[DFT-PBEsol] rutile RuO2, -0.5% uniaxial strain parallel to [001]: density of states within about 0.2 eV of the Fermi level = 0.567 states/eV per atom, energy relative to the unstrained cell = 0.360 meV/atom, uniaxial stress, positive in tension = -2.033 GPa
[DFT-PBE] HfZrNb2O8 (P-4m2), (001) in-plane biaxial strain of -3%: lattice constant a = 3.478 Å, lattice constant c = 10.52 Å, density = 7.613 g/cm³, mean distance to the nearest neighbour = 2.023 Å, shortest distance from Nb to its first shell of neighbours = 2.008 Å, longest distance from Nb to its first shell of neighbours = 2.012 Å
[PET-MAD-S 1.6 (machine-learned potential)] Mg5Cd2O7 (I4/mmm): volume = 10.7 Å³/atom
[MACE-MPA-0 (machine-learned potential)] GeSiO4 (Cmmm): formation energy = -2.27 eV/atom
[DFT-PBE] NbMoN2 (P63/mmc): formation energy = -0.73 eV/atom
[DFT-PBE] Au4InAs (F-43m): formation energy = 0.10 eV/atom
[PET-OMat-S (machine-learned potential)] SnSi7Ge8 (Pm): volume = 22.8 Å³/atom
[DFT-PBEsol] Al4As3P (P-43m) (remark: doubtful): static dielectric constant = 11.3